Computed values

Calculations on the magnesium palladium boride MgPd₃B in P4/mbm with r2SCAN meta-GGA yield a volume-normalised absorption cross-section of a small spherical particle in water over 400–700 nm of 19 μm²/μm³ and a volume-normalised absorption cross-section of a small spherical particle in water over 700–1350 nm of 5.3 μm²/μm³.

Calculations on the cesium gallium telluride Cs₃GaTe₄ in Imm2 with r2SCAN+rVV10 yield a volume-normalised absorption cross-section of a small spherical particle in water over 400–700 nm of 9.4 μm²/μm³ and a volume-normalised absorption cross-section of a small spherical particle in water over 700–1350 nm of 9.4 μm²/μm³.

With r2SCAN+rVV10, we obtain for Ag₂SnAsTe₄ in P2/m a volume-normalised absorption cross-section of a small spherical particle in water over 400–700 nm of 8.8 μm²/μm³ and a volume-normalised absorption cross-section of a small spherical particle in water over 700–1350 nm of 2.8 μm²/μm³.

With r2SCAN meta-GGA, we obtain for ScPd₈Bi₂ intermetallic in Immm a volume-normalised absorption cross-section of a small spherical particle in water over 400–700 nm of 16 μm²/μm³ and a volume-normalised absorption cross-section of a small spherical particle in water over 700–1350 nm of 4.7 μm²/μm³.

Calculations on the magnesium antimonide MgSb in Pnma with r2SCAN+rVV10 yield a volume-normalised absorption cross-section of a small spherical particle in water over 400–700 nm of 11 μm²/μm³ and a volume-normalised absorption cross-section of a small spherical particle in water over 700–1350 nm of 2.4 μm²/μm³.

Calculations on Ag₃In intermetallic in Pmm2 with r2SCAN meta-GGA yield a volume-normalised absorption cross-section of a small spherical particle in water over 400–700 nm of 18 μm²/μm³ and a volume-normalised absorption cross-section of a small spherical particle in water over 700–1350 nm of 2.4 μm²/μm³.

With r2SCAN meta-GGA, we obtain for Nb4AuC2 in Cmcm a volume-normalised absorption cross-section of a small spherical particle in water over 400–700 nm of 13 μm²/μm³ and a volume-normalised absorption cross-section of a small spherical particle in water over 700–1350 nm of 4.2 μm²/μm³.

With r2SCAN meta-GGA, we obtain for NiIr₄Ga₅ intermetallic in P4/mmm a volume-normalised absorption cross-section of a small spherical particle in water over 400–700 nm of 16 μm²/μm³ and a volume-normalised absorption cross-section of a small spherical particle in water over 700–1350 nm of 5.9 μm²/μm³.